{"compound": "In3GaP4", "space_group": "I-42m", "system": "start: r²SCAN", "method": "G0W0@r²SCAN", "smallest vertical gap minus band gap by single-shot GW on r2SCAN orbitals [eV]": 0.00}
{"compound": "chalcopyrite zinc tin phosphide", "space_group": "I-42d", "method": "G0W0@r²SCAN", "smallest vertical gap minus band gap by single-shot GW on r2SCAN orbitals [eV]": 0.00}
{"compound": "potassium arsenide", "space_group": "P6_3/mmc", "system": "start: r²SCAN", "method": "G0W0@r²SCAN", "smallest vertical gap minus band gap by single-shot GW on r2SCAN orbitals [eV]": 0.04}